First-principles data

Crystal & Symmetry & Case & Functional & Result \\
\hline
NaSrTiRuO6 & I-4 & - & r²SCAN+rVV10 & crystallographic density Dx 5.17 g cm⁻³; signed distance to the hull of all other phases (positive above) 6 meV per atom; cohesive energy 5.65 eV per atom \\
Mn3Fe3O8 & #166 & - & DFT (r2SCAN) & crystallographic density Dx 5.10 g cm⁻³; signed distance to the hull of all other phases (positive above) 8 meV per atom; cohesive energy 5.17 eV per atom; D(EF) 0.39 per eV per atom \\
Cr2ZrTe4 & #12 & - & DFT (PBE) & crystallographic density Dx 6.37 g cm⁻³; signed distance to the hull of all other phases (positive above) 77 meV per atom; cohesive energy 3.84 eV per atom; D(EF) 0.51 per eV per atom \\
LiLaAl2 & Cmcm & - & DFT (r2SCAN) & crystallographic density Dx 3.38 g cm⁻³; cohesive energy 3.46 eV per atom; D(EF) 0.642 per eV per atom \\
K2Na3Mn2I9 & #146 & - & DFT (r2SCAN) & crystallographic density Dx 3.19 g cm⁻³; signed distance to the hull of all other phases (positive above) 57 meV per atom; cohesive energy 2.66 eV per atom \\
LaAcNi2O5 & #123 & - & r²SCAN+U+rVV10 & crystallographic density Dx 8.12 g cm⁻³; signed distance to the hull of all other phases (positive above) 63 meV per atom \\
Rb2GeBr4 & #139 & - & DFT (r2SCAN) & crystallographic density Dx 3.63 g cm⁻³; signed distance to the hull of all other phases (positive above) 24 meV per atom; cohesive energy 2.93 eV per atom \\
Ba2AsF & Fdd2 & - & r²SCAN+rVV10 & crystallographic density Dx 4.81 g cm⁻³; cohesive energy 4.38 eV per atom \\
Mg7TaN2 & #187 & - & DFT (r2SCAN) & crystallographic density Dx 3.68 g cm⁻³; signed distance to the hull of all other phases (positive above) 61 meV per atom; D(EF) 0.33 per eV per atom \\
cubic antiperovskite potassium auride oxide & - & - & r²SCAN+rVV10 & crystallographic density Dx 3.95 g cm⁻³; signed distance to the hull of all other phases (positive above) 31 meV per atom; cohesive energy 2.69 eV per atom \\
KCu5S4 & #38 & without spin polarization & DFT (r2SCAN) & crystallographic density Dx 4.49 g cm⁻³; cohesive energy 3.63 eV per atom; D(EF) 0.578 per eV per atom \\
La2MgGeO6 & R-3 & - & DFT (r2SCAN) & crystallographic density Dx 6.66 g cm⁻³; signed distance to the hull of all other phases (positive above) -22 meV per atom; cohesive energy 6.17 eV per atom \\